First-principles data

rev-vdW-DF2//r2SCAN+rVV10 run on pristine monoclinic HfO2(-111) slab after adding 0.8 HF per nm² as adsorbate, 1.31 nm² surface cell (remark: a rebuilt layer, which a real surface needn't reach) finished: shift of the vacuum level from the unmodified surface (against the potential deep in the slab) = -0.15 eV